ωB97X-D3(BJ) run on gaseous CO2⁺, doublet, cation of: carbon dioxide finished: zero-point energy = 0.226 eV
ωB97X-D3(BJ) run on gaseous MgBr2⁺, doublet, cation of: magnesium dibromide finished: zero-point energy = 0.053 eV